Calculated properties

We ran MACE-MPA-0 (machine-learned potential) on La₂Ni₂Pd₄B (I4/mmm) and found that its energy of formation is -0.6 eV/atom.

We ran DFT (LDA) on Y₃Ir (1 0 0) (Pnma) (7.2 Å thick) and found that its work function is 2.5 eV.